When substitutional Ta on the Rh site at the Σ3 (111)[1-10] symmetric tilt grain boundary of CsCl-type RhAl (most stable site, one solute atom per 0.61 nm²) is calculated with r2SCAN, the nearest Al neighbour distance from the Ta solute is 2.76 Å, the nearest Rh neighbour distance from the Ta solute is 3.11 Å, the on-site moment of the Ta solute by Hirshfeld population analysis is 0.00 Bohr magnetons and the V_Voronoi of the Ta solute is 17.0 Å³.